Simulation summary

NaSrHfNbO6 (space group F-43m) | WC | enthalpy of formation: -3.17 eV per atom
C5RuSe5 (space group C2/c) | SCAN+rVV10 (remark: doubtful: it includes the strain energy of another functional's geometry) | enthalpy of formation: 1.07 eV per atom
MgBiF6 (space group C2/m) | rev-vdW-DF2 | enthalpy of formation: -2.62 eV per atom
PdCuPSeS (space group Cmc21) | SevenNet-0 (machine-learned potential) (remark: doubtful: it relaxed to a cell whose proportions differ from the given one's by over 8%) | enthalpy of formation: -0.32 eV per atom